hexagonal Bi2RhY6 [P-62m]
functional: r2SCAN+rVV10
worst-axis ρ0λ: 61.5 ×10⁻¹⁶ Ω m²
spin polarization P of the electric current: 46 %

tetragonal AgY5S8 [I-4]
functional: r²SCAN
first-order pressure coefficient of the electronic gap: -41.3 meV/GPa
calculated band gap volume deformation potential: 2.67 eV
modulus of hydrostatic compression: 64.8 GPa

rhombohedral EuCaAsCl [R3m]
functional: r2SCAN+rVV10
μ_0M_s: 0.75 T
degree of spin polarisation at the Fermi energy: 99 %

wurtzite BP [P63mc]
functional: r2SCAN + SOC
spin splitting of the valence band: 0.00 meV
magnitude of the conduction-band spin splitting: 0.00 meV

cubic SnIrCoMg [F-43m], 119Sn nuclear gamma resonance (NGR) spectrum
functional: r²SCAN
Sn isomer shift δ (vs. CaSnO3 or SnO2): 1.12 mm/s
Sn Mössbauer ΔEQ: 0.06 mm/s
EFG tensor eigenvalue Vzz for Sn: 0.59 ×10²¹ V/m²
quadrupole asymmetry parameter for tin: 0.99

K2AgTaSe4 [Fddd]
functional: r2SCAN+rVV10
E_f: -1.05 eV/atom

hexagonal Bi3PdZr5 [P6_3/mcm]
functional: r²SCAN
σ_abs/V for a small spherical nanoparticle in water at λ = 400–700 nm: 14 μm²/μm³
σ_abs/V for a small spherical nanoparticle in water at λ = 700–1350 nm: 5.3 μm²/μm³

tetragonal Ga4ZnPt3Sr2 [P-4m2]
functional: r²SCAN
worst-axis ρ0λ: 29.7 ×10⁻¹⁶ Ω m²